Within GGA-PBEsol, PbBiFeTiO6 in Imm2 (+3% biaxial strain in the (001) plane, other dimensions held) is found to have a magnetic moment per atom of 0.5 μ_B/atom.
Within vdW-DF-cx, Li₄CaZnSn₂ in R-3m, rhombohedral is found to have a DOS near EF (about ±0.2 eV) of 0.285 states/eV per atom.
RuW₇ in Im-3m, cubic (+1.6% uniaxial strain along [111]) was studied in r2SCAN meta-GGA, where its computed Eg equals 0.0 eV.
PbGe2SiTe5 in Cm was studied in GGA-PBE, where its average volume per atom equals 33 Å3/atom.